tolbachite (CuCl2) in C2/m, sheet, 4 layers | PBE+D3(BJ) | highest spin magnetic moment among all atomic sites 0.517 μ_B
Ge2Si in C2/c, (001) surface, 9.7 Å film, hydrogen-capped | PBEsol | excess energy per unit surface area vs. the bulk and free H2 molecules 0.246 J m-2
CdZnAl3GaO8 in P-1 | MACE-MPA-0 (machine-learned potential) | formation enthalpy -2.32 eV/atom
Ca1 Hg1 O1 S1 in P63mc, under +1.6% of biaxial strain in the (0001) plane (on the ordered crystal's own axes) | mBJ | calculated largest spacing between adjacent energy levels near the Fermi level 2.110 eV | calculated E_gap (HOMO-LUMO) 2.110 eV
(001)-oriented rutile-type SiO2 surface, 4.0 Å film | PBEsol+D3 (remark: doubtful: it includes the strain energy of another functional's geometry) | surface energy 3.57 J m-2 [observed: SiO2 (amorphous): mean surface energy = 0.26 J/m² (296 K, total surface energy, anhydrous, heat of solution)]
TiVO4 in P-421m, (100) surface, 6.8 Å film | SevenNet-0 (machine-learned potential) | surface energy 0.59 J m-2
Mg1 Se8 Y4 Zn1 in F-43m | PBE | hole effective mass (harmonic mean over directions) 0.415 m_0 | isotropic shear modulus μ (Hill approximation) 20.90 GPa | VRH Young's modulus 55.46 GPa | maximum zone-centre vibrational frequency of the computational cell 245.5 1/cm | E_mix (ref. Y2ZnSe4 and Y2MgSe4, both Fd-3m) 1.233 meV/atom | Poisson's ratio (Hill) 0.327
ordered Ge0.0625Si0.9375 in Amm2, In_Si (site 4 of 8), 1 in 30 | HSE06 | calculated largest spacing between adjacent energy levels near the Fermi level 0.684 eV | calculated E_gap (HOMO-LUMO) 0.000 eV
(11-20)-oriented Cd2 Mg1 O3 surface in P3m1, 3.5 Å film | r2SCAN | IP 5.71 eV
TaWC2 in Pmm2, neutral W-on-Ta antisite, 32-atom cell | PBEsol | D(E) averaged from about 0.4 eV below to about 0.4 eV above EF 0.533 states/eV per atom
Mg2 O3 Zn1 in P21/m, neutral V_O (next to 3 Mg and 3 Zn), 24-atom cell | HSE03 | calculated largest spacing between adjacent energy levels near the Fermi level 3.116 eV | calculated E_gap (HOMO-LUMO) 3.116 eV
Mg1 O3 S2 Zn4 in Cm | r2SCAN | static dielectric constant κ 9.1
Fe, slab model of the (001) surface, about 7 Å thick | WC | vacuum work function 3.43 eV
(001)-oriented Cr3S4-type Co3Se4 surface, 15.8 Å film | HSE06 | magnetic moment 0.38 μB/atom
Si1 Ti1, slab model of the (100) surface, about 7 Å thick | optB86b-vdW | calculated Eg 0.00 eV
Al7 Ca2 Cu1 in P4mm, neutral V_Ca (next to 12 Al and 4 Cu), 40-atom cell | vdW-DF-cx | D(E) averaged from about 0.4 eV below to about 0.4 eV above EF 0.300 states/eV per atom